| Compound | Symmetry | Theory | Shear modulus [GPa] | Young modulus [GPa] |
|---|---|---|---|---|
| scandium tantalum sulfide (Sc3Ta2S10) | #2 | r2SCAN+D4 | 22 | 55 |
| CrTi16V7O40 | P1 | r2SCAN+U | 86 | 224 |
| In4Sb3As | #215 | r2SCAN+rVV10 | 23 | 60 |
| HfZr3SnB2N2 | P63mc | PBEsol | 135 | 331 |
| Hf4Nb2Pt6In4SnSb | #5 | r2SCAN | 62 | 165 |
| copper antimonide (CuSb) | #11 | r2SCAN | 14 | 37 |
| lanthanum gadolinium tungsten oxide (La3GdW6O24) | #5 | r2SCAN | 27 | 71 |
| titanium boride (Ti2B3) | #63 | r2SCAN | 236 | 534 |
| KIn3As2Se2 | I-4m2 | r2SCAN+rVV10 | 16 | 42 |
| Al3BC | #62 | r2SCAN | 139 | 319 |
| bismuth hafnium zirconium oxide (BiHf4Zr3O16) | #1 | r2SCAN | 100 | 254 |
| copper vanadium oxide (Cu3VO4) | #15 | r2SCAN | 23 | 64 |